r2SCAN+rVV10//rev-vdW-DF2 gives the bond scission of adsorbed CH₃ that gives CH₂* and H* on ruthenium (0001) (remark: the same calculation in rev-vdW-DF2 missed its lab check) an activation energy (Ea) relative to the adsorbed reactant state of 0.43 eV. r2SCAN+rVV10//rev-vdW-DF2 predicts that the reaction MoCl* → Mo* + Cl* on Mo(321) precovered with 7.2 Cl per nm² (1.11 nm² cell) (remark: the same calculation in rev-vdW-DF2 missed its lab check on clean surfaces' barriers; the layer rearranges into a higher form than its reference, and a lower one may exist; an adsorbed state may be short-lived; the barrier may be far too high, as the path may not begin at the reactant's lowest pose; the saddle has no imaginary mode on a rigid slab) has an activation energy (Ea) relative to the adsorbed reactant state of 1.07 eV.